Simulation summary

formula & space group & case & functional & remark & result \\
\hline
coherent epitaxial Nb layer on a one-monolayer-thick WSe$_{2}$ sheet & - & - & r²SCAN+rVV10 & - & lower principal epitaxial strain with respect to its own bcc (110) (positive = tensile) 0.2 %; ε$_{1}$ relative to its own bcc (110) (principal misfit strains ε$_{1}$ ≥ ε$_{2}$, tension positive) 22.7 %; epitaxial strain relative to fcc (111) at the same volume per atom (positive = tensile) 12.4 % \\
ordinary oxygen site in the vicinity of the interface of amorphous Al$_{2}$O$_{3}$ on amorphous InGaZnO$_{4}$ & - & 1.5 Å into the amorphous InGaZnO4 from interface 1, total charge +1, reaction: O-H → H on another O, sought towards the channel's middle & HISS & one path at one site in one model; not checked against measurements & forward barrier height 0.63 eV; E$_{TS}$ − E$_{FS}$ 0.15 eV; reaction energy ΔE$_{r}$ (E$_{FS}$ − E$_{IS}$) 0.48 eV \\
TlBi$_{2}$ & #191 & geometry optimized at the r²SCAN level & LAK + Boltzmann transport with a constant mean free path & the same calculation in r2SCAN missed its lab check; without dispersion, so weakly bound layers or chains may lie too far apart; the lattice has imaginary phonons at 295 K in one or more functionals; a component's sign depends on the scattering that is assumed & ordinary Hall coefficient for B ∥ a and ω$_{cτ}$ ≪ 1 at 295 K (R$_{H}$ < 0 for electrons) -0.944 ×10⁻¹⁰ m³/C; 295 K low-field ordinary Hall coefficient (B along c, electrons negative, holes positive) -4.73 ×10⁻¹⁰ m³/C; ordinary ⟨R$_{H}$⟩ (295 K, B → 0, orientation average) -2.21 ×10⁻¹⁰ m³/C \\
gas-phase reaction MoCl5 + Si(OH)(OSiH3)3 → Mo(OH)Cl4 + SiCl(OSiH3)3 & - & second reactant: a molecular model of a lone silanol; surface modeled: silica & ωB97X-D3(BJ) & - & ΔS‡ (298 K, 1 bar, doublet path, vs. separated reactants) -240.1 J/(mol K); change in zero-point energy on going from the free reactants to the doublet transition state 6.8 kJ mol⁻¹ \\
WF6 adsorbed on dried amorphous SiO2, with strained, exposed Si and 1.4 free OH per nm² & - & coverage 0.69 per nm², reacted: split into WF5 (on O) and F (on Si), 1 W-F bond opened & RPBE-D3//r²SCAN+rVV10 & the same calculation in r2SCAN+rVV10 missed its lab check; one small patch, and a learned potential made the glass; the surface is metastable, as it has a lower form; other products may be lower & energy change on reactive adsorption of the gas-phase molecule (negative if exothermic) -3.19 eV \\
amorphous InGaZnO$_{4}$ with a low mass density of 5.24 g cm⁻³ & - & O atom (bonded to 2 In and 1 Ga; 3.23 Å from the defect) at an O vacancy (charge 0; the missing O was bonded to 1 In and 2 Zn; nearest metals Zn at 1.6 Å, In at 1.8 Å, Zn at 2.1 Å, Zn at 3.8 Å and In at 4.0 Å) & LAK on r²SCAN geometries & such values missed their lab check; a learned potential made the glass & ¹⁷O quadrupole coupling constant (C_Q) 4.25 MHz \\
gas-phase dissociative electron attachment e⁻ + ZrF4(PMe3) → ZrF3(PMe3)⁻ + F & - & - & ωB97M-V//ωB97X-D3(BJ) & not checked against measurements; a ground state's spin is unsure & thermochemical threshold at 0 K 6.41 eV \\
a-Al$_{2}$O$_{3}$ with an OH site density of 7.2 sites/nm² & - & reaction SiH2Cl2 → SiH2Cl* + Cl*, supercell area 1.11 nm², p$_{gas}$ = 10 Pa & transition-state theory on rev-vdW-DF2//r²SCAN+rVV10 & this method missed its lab check on sticking probabilities; a product has no bond to the surface, and might desorb; includes a surface proton's move; one patch of a glass that a learned potential made; other bonds change too; the product can fall back, so it assumes a further step that takes 1 s; the slab has a lower form; with estimated vibrations & log10 of the net rate per site in s⁻¹ at 150 °C, ignoring competing reactions -6.1; log10 of the net rate per site in s⁻¹ at 250 °C, ignoring competing reactions -7.6; log10 of the net rate per site in s⁻¹ at 350 °C, ignoring competing reactions -8.6; log10 of the net rate per site in s⁻¹ at 450 °C, ignoring competing reactions -9.3 \\
gaseous ZnMeI & - & name: iodo(methyl)zinc & r²SCAN-D4//ωB97X-D3(BJ) & this method's mean absolute error is over its lab check's limit & ionisation energy (vertical) 9.47 eV \\
Ca-doped tetragonal (P42/nmc) HfO$_{2}$ with Ca on 6.25% of cation sites and compensating vacancies on 3.12% of O sites & - & 0% biaxial strain relative to the polar phase's (001) plane, lowest-energy orientation for this phase, one Hf$_{30}$Ca$_{2}$O$_{62}$ SQS cell & r²SCAN+rVV10 & the tetragonal cell is distorted, and is tetragonal only on average & ρ 9.983 g/cm3; effective frequency of the polar lattice vibrations 266 1/cm \\
hexagonal lanthanum(III) oxide & - & substitutional Al on the La site (Al$_{\mathrm{La}}$), spin-polarized, total moment 0 μB at charge state 0 and 1 μB at charge state -1 & DD-r²SCAN & depends on the cell's size & transition level ε(0/−1) measured from the VBM 5.32 eV; transition level ε(0/−1) measured down from the CBM 0.72 eV \\
parallel bilayer of H-WTe2 on H-MoTe2 sliding from AbA BcB to AbA CaC stacking & - & stacking written from the bottom layer up, anion sites capitalized, lattice mismatch fully accommodated by strain & r²SCAN+rVV10 & not checked against measurements & interlayer slip barrier from AbA CaC stacking 19.12 meV per unit cell; sliding energy barrier per unit area from AbA CaC stacking 1.763 meV/Å²; sliding barrier (out of AbA BcB stacking) 17.14 meV per unit cell; maximum lateral restoring force per unit area for interlayer sliding out of AbA CaC stacking 431 MPa \\